Computed values

DD-r2SCANH with spin-orbit coupling predicts that Al2As4GeZn (space group No. 36) has a calculated band gap E_g of 0.81 eV.
HSE06 hybrid DFT predicts that Ba4Sc2Hf2O11 (space group Ima2) has a calculated band gap E_g of 3.36 eV.